Computed values

Y4CTe2 [C2/m]
functional: DFT-PBEsol
lowest optical phonon at the zone centre (negative if imaginary): 69.57 cm⁻¹

lithium ozonide [No. 44], (100) surface, 8.2 Å thick film
functional: r²SCAN+rVV10
surface energy: 0.51 J/m2

ordered Sn$_{0.125}$Si$_{0.875}$C [No. 5], N dopant on a C site (NC) (site 1 of 4), on 1 of 24 sublattice sites
functional: PET-MAD-S 1.6 (machine-learned potential)
remark: doubtful: the cell isn't fully relaxed
substitution energy: -1.19 eV

Sr2AgGe2 [C2/m], (010) surface, 9.3 Å film
functional: DFT (r2SCAN)
work function: 2.88 eV